r2SCAN+rVV10 run on low-cristobalite SiO2(101) with 4.9 single silanol groups per square nanometre, reaction O-MoCl4* + AlHMe2 → O-MoHCl3* + AlMe2Cl (ligand swap with a co-reactant; following O-H* + MoCl5 → O-MoCl4* + HCl; the grafted Mo is bonded to one O of the surface), 1.63 nm² supercell (remark: not checked against measurements; a lower path may exist) finished: activation barrier (from the adsorbed state) = 0.09 eV, transition-state energy (relative to the separated reactants) = -1.67 eV, reverse barrier (from the adsorbed products) = 0.30 eV, overall barrier (largest rise from any state to a later one, desorption included) = 1.17 eV
ωB97M-V//r2SCAN+rVV10 run on Si(111) covered by 1 ML F (one per top Si atom), etch step (*Si)3SiF + H2O(g) + H2O(g) → (*Si)3Si(OH) + HF(g) + H2O(g) (H2O replacing F, with a second H2O as the proton's relay), 1.15 nm² supercell (remark: r2SCAN+rVV10 missed its lab check on barriers) finished: activation barrier (from the adsorbed state) = 0.32 eV, transition-state energy (relative to the separated reactants) = -0.41 eV, reverse barrier (from the adsorbed products) = 0.20 eV, overall barrier (largest rise from any state to a later one, desorption included) = 0.99 eV
ωB97M-V//r2SCAN+rVV10 run on H-terminated 4H-SiC(000-1) with bilayer steps, reaction Cl(g) + H* → HCl(g) (abstraction by a radical) at a surface Si atom at a step's edge, 2.62 nm² supercell (remark: r2SCAN+rVV10 missed its lab check on barriers; a barrierless path may exist; a carrier lies partly on the slab's underside; no saddle was found; the surface has already gained unpaired spins) finished: activation barrier (from the adsorbed state) = 0.39 eV
rev-vdW-DF2//r2SCAN+rVV10 run on adsorbate-free Mo(110), reaction WF4* → WF3* + F* (further dissociation; following WF6 → WF5* + F* and then WF5* → WF4* + F*; the grafted W is bonded to four Mo of the surface), 1.12 nm² supercell (remark: not checked against measurements) finished: activation barrier = 0.64 eV, reverse barrier = 0.38 eV
rev-vdW-DF2//r2SCAN+rVV10 run on Si(110) surface with all other surface sites capped by H, reaction SiH3CH3(g) → SiH2CH3* + H* (dissociative adsorption; SiH2CH3 goes to the Ge atom and H to the Si atom) at two bonded surface atoms (bare Si and bare Ge), 1.25 nm² supercell (remark: r2SCAN+rVV10 missed its lab check on barriers) finished: activation barrier (from the adsorbed state) = 0.54 eV, transition-state energy (relative to the separated reactants) = 0.07 eV, reverse barrier = 1.89 eV, overall barrier (largest rise from any state to a later one) = 0.54 eV
RPBE//r2SCAN+rVV10 run on Si(001)-(2×1):H surface, apart from the reacting sites, reaction Si2H6(g) → SiH3* + SiH3* (dissociative adsorption; SiH3 goes to the P atom and SiH3 to the Si atom) at the two atoms of one dimer (bare Si and bare P), 2.36 nm² supercell (remark: r2SCAN+rVV10 missed its lab check on barriers) finished: activation barrier (from the adsorbed state) = 0.38 eV, transition-state energy (relative to the separated reactants) = 0.74 eV, reverse barrier = 0.82 eV, overall barrier (largest rise from any state to a later one) = 0.74 eV
RPBE//r2SCAN+rVV10 run on clean 2×1 surface of pseudomorphic Si0.5Ge0.5(001) with the Si in-plane lattice parameter (in-plane strain −2.0%), reaction As (adatom) + Si (top layer) → As (top layer) + Si (adatom) (an adatom's exchange into the top layer), 2.36 nm² supercell (remark: not checked against measurements; one random arrangement of the alloy) finished: activation barrier = 0.93 eV, reverse barrier = 0.79 eV
HSE06-D3(BJ)//r2SCAN+rVV10 run on amorphous Al2O3 with 7.2 OH per 100 Å² of surface, reaction TiCl4 → TiCl3* + Cl*, surface cell area 1.11 nm² (remark: r2SCAN+rVV10 missed its lab check on barriers; an unconfirmed saddle; one patch of a glass that a learned potential made; other bonds change too; the saddle may be that of another motion; the slab has a lower form) finished: activation barrier (from the adsorbed state) = 0.43 eV, transition-state energy (relative to the separated reactants) = -1.32 eV
HSE06-D3(BJ)//r2SCAN+rVV10 run on amorphous HfO2 with 6.7 OH per nm², reaction O-H* + hexyne → O-(hexyne·H)* (hexyne = 3-hexyne), 1.19 nm² cell (remark: r2SCAN+rVV10 missed its lab check on barriers; a lower path may exist; one patch of a glass that a learned potential made) finished: activation barrier (from the adsorbed state) = 1.89 eV, transition-state energy (relative to the separated reactants) = 0.84 eV
r2SCAN+rVV10 run on adsorbate-free Ru(0001), reaction GeH4 → GeH3* + H* (dissociative adsorption), 1.01 nm² supercell (remark: this method missed its lab check on barriers; no saddle was found) finished: activation barrier (from the start of the path) = 0.00 eV
rev-vdW-DF2//r2SCAN+rVV10 run on bare tetragonal SrTiO3(001), SrO-ended, etch step CF4(g) → CF3 (on 1 O and 1 Sr) + F (on 4 Sr and 1 Ti) (CF4 breaking its C-F bond), 1.21 nm² cell (remark: not checked against measurements) finished: activation barrier (from the adsorbed state) = 1.44 eV, transition-state energy (relative to the separated reactants) = 1.23 eV, reverse barrier = 4.41 eV, overall barrier (largest rise from any state to a later one) = 1.44 eV
RPBE//r2SCAN+rVV10 run on clean Si(001)-2x1 with its in-plane lattice constant changed by −3.0%, reaction S (adatom) + Si (top layer) → S (top layer) + Si (adatom) (an adatom's exchange into the top layer), 2.22 nm² supercell (remark: not checked against measurements) finished: activation barrier = 1.47 eV, reverse barrier = 0.86 eV, overall barrier (largest rise from any state to a later one) = 1.51 eV
rev-vdW-DF2 on r2SCAN+rVV10 geometries run on non-crystalline Si2N2O, reaction Si-O + H2O → Si-OH + H-O of one molecule with one Si-O bond, single typical site: bond length 1.64 Å, Si under attack with 1 O and 3 N neighbors, departing O with 2 Si neighbors and a bond angle of 114° (remark: barely checked against measurements; a learned potential made the glass; other bonds change too; probably about 0.2 eV too low, to judge by coupled cluster on molecules; includes the molecule's move from another atom, where it may react more easily; the attacked bond doesn't fully break) finished: activation barrier (from the molecule's lowest state beside the bond) = 2.07 eV
r2SCAN+rVV10 run on Si(001)-(2×1)-Cl surface, one C atom located just below the surface reaction site, reaction GeH4(g) + Cl* → H* + GeH3Cl(g) (exchange with a surface group; the two bonds swap partners) at a surface Si atom, 2.36 nm² supercell (remark: not checked against measurements) finished: activation barrier (from the adsorbed state) = 1.57 eV, transition-state energy (relative to the separated reactants) = 1.43 eV, reverse barrier (from the adsorbed products) = 1.45 eV, overall barrier (largest rise from any state to a later one, desorption included) = 1.57 eV
RPBE//r2SCAN+rVV10 run on bare TiN(100), reaction ZrCl4 → ZrCl3* + Cl*, 1.16 nm² cell (remark: r2SCAN+rVV10 missed its lab check on barriers) finished: activation barrier (from the adsorbed state) = 1.33 eV, transition-state energy (relative to the separated reactants) = -0.20 eV
optB88-vdW//r2SCAN+rVV10 run on amorphous WO3 with 4.1 OH per nm² (a model of tungsten's native oxide), carrying the product of O-H* + MoO2Cl2 → O-MoO2Cl* + HCl, reaction MoO2Cl* + H2 → (MoO2Cl·H2)* (with its H-H bond parted), surface cell area 1.46 nm² (remark: not checked against measurements; a spin crossing wasn't calculated; one patch of a glass that a learned potential made; the path was followed in a higher electronic state; the precursor's own reaction is doubtful) finished: activation barrier (from the adsorbed state) = 1.77 eV, transition-state energy (relative to the separated reactants) = 1.73 eV